Simulation summary

We ran r²SCAN+rVV10 on a slab model of the orthorhombic Pca21 Hf0.5Zr0.5O2 (111) surface (free-standing, 6 cation layers) (polar axis c, Hf and Zr in alternate planes, with 1 × (OH⁻ added on the positive face and H⁺ added on the negative face), doped with 2 N for O and 1 O vacancy per 45 Å² cell, dopants in the outermost cation layer at the polarization's positive face) (remark: this method missed its lab check; includes a lasting rearrangement of the host) and found that its segregation energy E_seg relative to the slab center (negative = favorable) is -1.029 eV per N.